Calculated properties

Task: estimate the LAK on r2SCAN geometries result for the O atom (of those within 4 Å) whose 1s level changes most at an O vacancy holding one H (charge -1; with two electrons trapped on metals) in amorphous ternary oxide containing indium and zinc in a mole ratio of 1 to 3 (remark: such values missed their lab check; a learned potential made the glass; most sites may ionize in a larger cell; some sites include a lasting rearrangement of the glass; most sites are probably less stable than at charge +1).
Answer: mean absolute ¹⁷O NQCC (C_Q) of 9 oxygen sites 3.10 MHz, 9-site minimum of the magnitude of C_Q = eQV_zz/h for O-17 1.65 MHz, largest absolute ¹⁷O quadrupole coupling constant C_Q among 9 sites 5.60 MHz and 1σ spread in the magnitude of C_Q(¹⁷O) across 9 sites 1.44 MHz